First-principles data

Cs2MoF6 in P-3m1 by DFT-r2SCAN (remark: doubtful: two programs disagree under PBEsol) -> optical extinction coefficient at a wavelength of 193 nm 0.193